{"formula": "NiPdSb(1 1 0) slab", "sg": "#216", "case": "4.1 Å film", "xc": "DFT-r2SCAN", "workfunction [eV]": 4.7}
{"formula": "SnPb4SeTe4", "sg": "#107", "case": "neutral vacancy on the Te sublattice (V(Te)) (site 1 of 4), 30-atom cell", "xc": "DFT-HSE06", "theoretical energy separation between the highest filled and lowest empty states [eV]": 0.000}
{"formula": "CsMnVCl6", "sg": "P312", "case": "neutral V interstitial, 27-atom cell", "xc": "DFT-r2SCAN", "maximum atomic displacement in the host lattice [Å]": 1.803}
{"formula": "CsPbInBr4Cl2", "sg": "C2", "xc": "SevenNet-l3i5 (machine-learned potential)", "V/N [Å³/atom]": 43}